Computed values

RbLi2H3 [P-3m1], (11-20) surface, 8.3 Å film
functional: PBE
remark: doubtful: the cells may differ in a second way, such as a distortion that only some of them made, so their differences needn't come from the stated change
IP: 3.32 eV

SnGe [F4̄3m, No. 216], Sn(Ge)⁰, 32-atom cell
functional: revPBE
electronic density of states near the Fermi level (within about 0.4 eV): 0.081 states/eV per atom

Ca₂NH (calcium nitride hydride) [P3̄m1, No. 164], Si(N), 1 in 9
functional: RPBE+D3
net spin magnetization integrated over the cell: 0.999 μ_B
maximum atom-resolved spin moment: 0.185 μ_B

WGeSi [I4mm]
functional: PBE
lowest optical-branch frequency at the BZ center (negative for an imaginary mode): 178.2 cm⁻¹

CuAg₇O₄ [R3̄m, No. 166], Cuᵢ⁰, 24-atom cell, from the pure elements
functional: MACE-MPA-0 (machine-learned potential)
formation enthalpy: 0.43 eV

NbWS4 [Pm], sheet, 2 layers
functional: PW91
electronic density of states near the Fermi level (within about 0.2 eV): 0.483 states/eV per atom

Mg₄SiGe [R3̄m, No. 166], Ge(Si)⁰, under +1.6% of biaxial strain in the (0001) plane ({111} on the underlying cubic axes), 24-atom cell, from the pure elements
functional: r2SCAN
remark: doubtful: it includes the strain energy of another functional's geometry
formation enthalpy: -0.46 eV

NbW₂CN₂ [P3m1, No. 156], V(W)⁰ (next to 3 C and 3 N), 24-atom cell, from the pure elements
functional: PET-OMat-S (machine-learned potential)
formation enthalpy: 2.78 eV

La₃YGe₂I₄ [Pm, No. 6]
functional: PBEsol0
calculated energy band gap: 1.28 eV

Na₂ClBr [R3̄m, No. 166], (112̄0) surface plane, 8.0 Å film
functional: r2SCAN
IP: 6.40 eV

AlN (aluminum nitride), (101̄0) surface slab, about 8 Å thick, with In for the outermost Al
functional: PBE
calculated minimum direct band gap: 0.542 eV

Ti₂ZnSi [Pmmm, No. 47], (110) surface plane, 6.8 Å film
functional: PBE
surface energy: 1.64 J/m²

Be5Zr [P6/mmm]
functional: r2SCAN
cell volume per atom: 10.4 Å³ per atom

WMoTe4 [C2/m], sheet, 2 layers
functional: r2SCAN
electron affinity: 3.77 eV

PbSnF₄ (lead tin fluoride) [C222₁, No. 20], Al(Sn), 1 in 4
functional: LDA
remark: doubtful: the moment doesn't fit the electron count, so bands are partly filled on this k-mesh
net spin magnetization integrated over the cell: 0.564 μ_B
maximum atom-resolved spin moment: 0.241 μ_B

TiMnZnPb [Pmm2, No. 25]
functional: PET-OMat-S (machine-learned potential)
bulk elastic modulus: 68 GPa

WGe₂SiO₈ [Cmm2, No. 35], V(O)⁰ (site 3 of 4), 24-atom cell, from the pure elements
functional: PBE
remark: doubtful: it includes the strain energy of another functional's geometry
formation enthalpy: 4.40 eV

In₄GaPAs₄ [I4̄m2, No. 119], (100) surface plane, 6.3 Å film
functional: HSE06
IP: 5.29 eV

A7 phosphorus [R3̄m, No. 166]
functional: LDA
remark: doubtful: differences from other cells or methods may come from unequal k-meshes, smearings or other settings
c44: 105.2 GPa

HgZnSeTe [P3m1, No. 156], (112̄0) surface plane, 8.5 Å film
functional: HSE06
electron affinity: 3.81 eV

SnSi2O6 [C222]
functional: rigid-ion Morse (force field)
cell volume per atom: 16.8 Å³ per atom

In3GaPAs2Sb [Pm]
functional: PBEsol
mixing enthalpy with respect to Pm Ga₄PAs₂Sb and Pm In₄PAs₂Sb: -4.393 meV per atom

MnP-type palladium monosilicide [Pnma, No. 62], (001) surface plane, 9.1 Å film
functional: PBE
work function: 4.63 eV

TiTa₂Nb₂N₅ [C2/m, No. 12], O(N) (next to 2 Nb, 3 Ta and 1 Ti), 20% O
functional: PBEsol
electronic density of states near the Fermi level (within about 0.4 eV): 0.354 states/eV per atom